{"compound": "amorphous Zr0.64Lu0.18La0.13Hf0.05O1.845", "method": "r2SCAN+rVV10", "remark": "a learned potential made the glass; this method failed its lab check; its conductivities tend to be low", "Allen-Feldman thermal conductivity at 300 K [W/(m K)]": 0.858, "thermal diffusivity at 300 K [mm²/s]": 0.358}
{"compound": "amorphous Si56B25P10Li9 oxide", "method": "r2SCAN+rVV10", "remark": "a learned potential made the glass; the cells have voids; this method failed its lab check; its conductivities tend to be low", "Allen-Feldman thermal conductivity at 300 K [W/(m K)]": 0.806, "thermal diffusivity at 300 K [mm²/s]": 0.465}